Simulation summary

## monoclinic Y4ScInN6 (No. 6)
DFT-LDA results
remark: doubtful: it includes the strain energy of another functional's geometry
energy relative to the composition-weighted average of Sc5InN6 and Y5InN6 in their P2/m forms: 28.38 meV atom⁻¹